trigonal Y2HfAs3 (P-3m1), on the lattice of Y2HfP3 / DFT (r2SCAN) / ab-plane electron-phonon resistivity at 300 K: 17.20 μΩ cm / phonon-induced electrical resistivity in the c direction at 300 K: 29.38 μΩ cm / electron-phonon interaction constant lambda: 0.235 / electronic mean free path ℓ at 300 K: 11.65 nm
Mg2SeTe (R-3m) / DFT (PBEsol) / bulk modulus: 57 GPa
tetragonal RbNa2TaSe4 (I-42m), at 2 GPa / SCAN+rVV10 / average volume per atom: 28.4 Å³ per atom
Cs2RuClBr5 (I4mm) / DFT (PBEsol) / lowest zone-center optical phonon frequency (negative if imaginary): 39.43 cm⁻¹